First-principles data

Within ωB97X-D3(BJ), gaseous CoH(iPr-amd) (name: (N,N'-diisopropylacetamidinato)hydridocobalt) is found to have a Co–H distance (center to ligand) of 1.595 Å, a smallest cobalt–nitrogen internuclear separation (central atom to ligand) of 2.019 Å, a longest Co(center)–N(ligand) distance of 2.029 Å, a H-Co-N bond angle (min.) of 139 degrees, a widest H–Co–N angle of 155 degrees and a ∠N–Co–N of 66 degrees.